{"formula": "Ac3 N3 O2 Si1", "sg": "No. 2", "case": "non-spin-polarized", "xc": "r2SCAN+rVV10", "volume [Å³/atom]": 15.7}